Calculations on Ti3C2 (space group No. 166) with MACE-MPA-0 (machine-learned potential) yield a formation energy of -0.78 eV per atom.

Calculations on TiCu2 (space group No. 129) with HSE06 hybrid DFT (remark: doubtful: it includes the strain energy of another functional's geometry) yield a formation energy of -0.05 eV per atom.

With HSE06 hybrid DFT, we obtain for Mg2LaSi2 (space group P4/mmm) a formation energy of -0.53 eV per atom.

With r2SCAN meta-GGA, we obtain for Hf2TiZr6Ag3 (space group No. 65) a formation energy of -0.06 eV per atom.

With r²SCAN+D3(BJ)-ATM, we obtain for Ca4Cl5F3 (space group No. 6) (remark: doubtful: it includes the strain energy of another functional's geometry) a formation energy of -3.29 eV per atom.

With r2SCAN meta-GGA, we obtain for Ca3Cd2P4 (space group No. 12) a formation energy of -0.92 eV per atom.

Calculations on ZrTi2AlIn2 (space group No. 139) with r2SCAN meta-GGA yield a formation energy of -0.36 eV per atom.

With PET-OMat-S (machine-learned potential), we obtain for Ti3MoCu2 (space group No. 164) a formation energy of -0.10 eV per atom.

With TPSS, we obtain for Ga2In2N3As (space group No. 8) (remark: doubtful: it includes the strain energy of another functional's geometry) a formation energy of 0.11 eV per atom.

With HSE06 hybrid DFT, we obtain for Al2CS (space group I-42d) (remark: doubtful: it includes the strain energy of another functional's geometry) a formation energy of -0.68 eV per atom.

Calculations on ScB4N5 (space group No. 119) with HSE06 hybrid DFT (remark: doubtful: it includes the strain energy of another functional's geometry) yield a formation energy of -0.93 eV per atom.

With DFT (PBEsol), we obtain for TiNi2Al3 (space group P4/mmm) a formation energy of -0.59 eV per atom.

Calculations on AsRhF6 (space group No. 148) with RPA@r²SCAN (remark: doubtful: it includes the strain energy of another functional's geometry) yield a formation energy of -1.72 eV per atom.

With r2SCAN meta-GGA, we obtain for YRh2B2 (space group No. 70) a formation energy of -0.77 eV per atom.

With r2SCAN meta-GGA, we obtain for CsK2BiF6 (space group R3) a formation energy of -2.84 eV per atom.

With r2SCAN meta-GGA, we obtain for KCu2VO4 (space group No. 121) a formation energy of -1.68 eV per atom.

Calculations on Pb2Ge2SeTe3 (space group R-3m) with r2SCAN meta-GGA yield a formation energy of -0.24 eV per atom.

Calculations on CuAgCdSiTe4 (space group No. 82) with DFT (PBEsol) yield a formation energy of -0.13 eV per atom.

With HSE06 hybrid DFT, we obtain for Sc4Au3In (space group No. 166) a formation energy of -0.77 eV per atom.

Calculations on MoTa3Nb2C3 (space group No. 156) with DFT (PBEsol) yield a formation energy of -0.55 eV per atom.

With MS2, we obtain for KCu2BiCl6 (space group No. 148) (remark: doubtful: it includes the strain energy of another functional's geometry) a formation energy of -0.97 eV per atom.

Calculations on YSc2InN4 (space group No. 139) with PET-OMAD-S (machine-learned potential) yield a formation energy of -1.39 eV per atom.

With DFT-LDA, we obtain for Ga4PAs3 (space group P-4m2) a formation energy of -0.34 eV per atom.

Calculations on Bi3AsSe3Te3 (space group No. 160) with optB86b-vdW (remark: doubtful: it includes the strain energy of another functional's geometry) yield a formation energy of -0.25 eV per atom.

Calculations on Ti4N5 (space group No. 87) with DFT (PBEsol) yield a formation energy of -1.66 eV per atom.

With MACE-MPA-0 (machine-learned potential), we obtain for Ta2Ag (space group No. 129) a formation energy of 0.14 eV per atom.

With r2SCAN meta-GGA, we obtain for Cs2Sb2OTe3 (space group No. 1) a formation energy of -0.84 eV per atom.

Calculations on BaSrMgAs2 (space group Cm) with r2SCAN meta-GGA yield a formation energy of -1.27 eV per atom.

Calculations on CrNi (space group No. 123) with r2SCAN meta-GGA yield a formation energy of 0.22 eV per atom.

Calculations on InAl3N3As (space group No. 6) with HSE06 hybrid DFT (remark: doubtful: it includes the strain energy of another functional's geometry) yield a formation energy of -0.74 eV per atom.

With optPBE-vdW, we obtain for Cu3Al3SiSe8 (space group No. 81) a formation energy of -0.62 eV per atom.

Calculations on InAl7As5P3 (space group No. 160) with DFT-LDA (remark: doubtful: it includes the strain energy of another functional's geometry) yield a formation energy of -0.48 eV per atom.